Computed values

amorphous In-Ga-Zn-O (In:Ga:Zn = 1:4:1), Ga atom (bonded to 5 O at 1.83 to 2.17 Å) (the higher in coupling of 2 such), defect-free, melt-quenched sample 7 by LAK on r²SCAN geometries (remark: such values missed their lab check; a learned potential made the glass) → ⁷¹Ga C_Q 21.8 MHz
a-In-Ga-O (cation ratio In:Ga = 1:5), Ga atom (neighbours O at 1.85, 1.89 and 1.93 Å; H at 1.55 Å; nearest metal Ga at 3.06 Å; 1.55 Å from the defect) at interstitial H (charge -1; as H on metal; nearest metals Ga at 1.6 Å, Ga at 2.9 Å, In at 3.4 Å, In at 3.4 Å and Ga at 3.5 Å) by r²SCAN (remark: such values missed their lab check; a learned potential made the glass; usually not the lowest form at this charge; the sign means little, as η is near 1) → ⁷¹Ga C_Q -21.3 MHz, quadrupole asymmetry parameter η 0.96
a-Ga-Zn-O (cation ratio Ga:Zn = 2:1), Ga atom (bonded to 5 O; 3.12 Å from the defect) at an O vacancy holding two H (charge 0; as two H on metals; the missing O was bonded to 2 Ga and 1 Zn; nearest metals Ga at 1.7 Å, Ga at 1.9 Å, Zn at 2.0 Å, Zn at 3.0 Å and Ga at 3.1 Å) by r²SCAN (remark: such values missed their lab check; a learned potential made the glass) → ⁷¹Ga C_Q 19.9 MHz, quadrupole asymmetry parameter η 0.22
a-In-Ga-O (cation ratio In:Ga = 1:2), Ga atom (bonded to 5 O; 3.12 Å from the defect) at interstitial H (charge -1; as H on metal; nearest metals Ga at 1.6 Å, In at 2.1 Å, Ga at 2.8 Å, Ga at 2.8 Å and Ga at 2.8 Å) by LAK on r²SCAN geometries (remark: such values missed their lab check; a learned potential made the glass; usually not the lowest form at this charge) → ⁷¹Ga C_Q 10.9 MHz
Ga₂O₃ in the amorphous phase, Ga atom (with a share of the trapped electrons; neighbours O at 1.92, 2.03, 2.10 and 2.14 Å; nearest metal Ga at 2.52 Å; 2.58 Å from the defect) at an O vacancy holding one H (charge -1; as H on metal; the missing O was bonded to 3 Ga; nearest metals Ga at 2.0 Å, Ga at 2.0 Å, Ga at 2.6 Å, Ga at 2.7 Å and Ga at 3.0 Å) by LAK on r²SCAN geometries (remark: such values missed their lab check; a learned potential made the glass; metals trap two of the electrons; the sign means little, as η is near 1) → ⁷¹Ga C_Q 27.1 MHz, quadrupole asymmetry parameter η 0.92
a-Ga-Zn-O (cation ratio Ga:Zn = 5:1), Ga atom (bonded to 5 O; 3.87 Å from the defect) at an O vacancy holding two H (charge +2; as one H on metal and a hydroxyl; the missing O was bonded to 3 Ga; nearest metals Ga at 1.6 Å, Ga at 2.6 Å, Ga at 3.0 Å, Ga at 3.3 Å and Ga at 3.3 Å) by LAK on r²SCAN geometries (remark: such values missed their lab check; a learned potential made the glass) → ⁷¹Ga C_Q -28.5 MHz
a-In-Ga-O (cation ratio In:Ga = 2:1), Ga atom (bonded to 4 O; 2.70 Å from the defect) at interstitial H (charge +1; as a hydroxyl; nearest metals In at 2.3 Å, Ga at 2.4 Å, Ga at 2.7 Å, In at 3.0 Å and In at 3.2 Å) by r²SCAN (remark: such values missed their lab check; a learned potential made the glass) → ⁷¹Ga C_Q -19.3 MHz, quadrupole asymmetry parameter η 0.46
amorphous In-Ga-Zn oxide (In:Ga:Zn = 3:2:1), Ga atom (bonded to 4 O; 3.80 Å from the defect) at an O vacancy holding two H (charge +2; as one H on metal and a hydroxyl; the missing O was bonded to 1 In, 1 Ga and 1 Zn; nearest metals Zn at 1.9 Å, Ga at 1.9 Å, In at 2.3 Å, Ga at 3.3 Å and In at 3.7 Å) by HSE06 on r²SCAN geometries (remark: such values missed their lab check; a learned potential made the glass) → ⁷¹Ga C_Q -19.4 MHz
amorphous In-Ga-Zn oxide (In:Ga:Zn = 2:3:1), Ga atom (bonded to 5 O; 3.94 Å from the defect) at an O vacancy (charge +2; the missing O was bonded to 2 In, 1 Ga and 1 Zn; nearest metals In at 2.0 Å, Zn at 2.0 Å, In at 2.4 Å, Ga at 2.6 Å and Ga at 3.6 Å) by LAK on r²SCAN geometries (remark: such values missed their lab check; a learned potential made the glass) → ⁷¹Ga C_Q -20.6 MHz
a-Ga-Zn-O (cation ratio Ga:Zn = 1:1), Ga atom (bonded to 4 O; 3.84 Å from the defect) at an O vacancy (charge +2; the missing O was bonded to 1 Ga and 3 Zn; nearest metals Ga at 2.1 Å, Zn at 2.2 Å, Zn at 2.3 Å, Zn at 2.4 Å and Zn at 3.7 Å) by HSE06 on r²SCAN geometries (remark: such values missed their lab check; a learned potential made the glass) → ⁷¹Ga C_Q 21.1 MHz